Calculated properties

HSE06 with r2SCAN's spin-orbit shift run on SnO/BiTeI bilayer finished: theoretical lower sheet's gap = 1.17 eV, theoretical upper sheet's gap = 3.96 eV
r2SCAN+rVV10 run on monolayer PdS2 on HfTe2 finished: unrelaxed work of separation = 0.260 J/m², spacing = 3.29 Å, work function of the contact = 4.86 eV, change of vacuum level on adding the sheet = 0.0132 eV
r2SCAN+rVV10 with HSE06 band edges run on ZrSe3 on BiITe finished: electron barrier from the lower sheet into the upper = 0.0563 eV
r2SCAN+rVV10 run on Pm-3n V3Sn(110) on F-43m BAs(110) (remark: this method failed a lab check: work of separation) finished: work of separation = 4.45 J/m²
r2SCAN run on Ti in contact with BeTe (001) finished: interface energy = 0.0443 J/m²
r2SCAN+rVV10 with HSE06 band edges run on tetragonal ZrO2 (001)/cubic GaAs (100) heterojunction finished: valence offset (film less substrate) = -4.53 eV, conduction offset (film less substrate) = -0.139 eV
r2SCAN run on Pd7Au3 (C2/m) finished: volume = 15.7 Å³/atom
r2SCAN+rVV10 with HSE06 band edges run on hexagonal Re (0001)/orthorhombic BaCu2Se2 (001) (remark: this method failed a lab check: a barrier's change between two metals on one substrate) finished: electron barrier = 1.14 eV, hole barrier = 0.547 eV
HSE06 with r2SCAN's spin-orbit shift run on GeI2/Bi2Te3 bilayer finished: theoretical upper sheet's gap = 2.66 eV
r2SCAN run on (102) La3AlGe surface (Pmc21) finished: surface energy = 0.90 J/m2
r2SCAN+rVV10 run on cubic TiN (100) deposited on hexagonal AlB2 (0001), coincidence cell 3 finished: work of separation = 1.98 J/m², shortest distance across = 2.39 Å, contact potential = -3.14 eV
r2SCAN+rVV10 run on Ccce AuSn4(010) on I4/mcm TiSb2(110) finished: work of separation = 1.43 J/m², shortest distance across = 2.76 Å, contact potential = -0.324 eV
r2SCAN+rVV10 run on Fm-3m Pt(110) on P6/mmm ThNi2(10-11) finished: work of separation = 5.14 J/m², shortest distance across = 2.48 Å, contact potential = 2.14 eV
r2SCAN run on CuScS2 (P3m1) finished: density = 3.96 g/cm³, energy above competing phases = -30 meV/atom, cohesive energy = 4.95 eV/atom
r2SCAN+rVV10 run on cubic AlP (110) deposited on rhombohedral KNdS2 (10-14) finished: work of separation = 0.495 J/m², shortest distance across = 2.33 Å, interface dipole = 1.28 eV
r2SCAN+rVV10 with HSE06 band edges run on rhombohedral Ba2PCl (0001)/orthorhombic BiF3 (101) heterojunction finished: valence offset (film less substrate) = 5.26 eV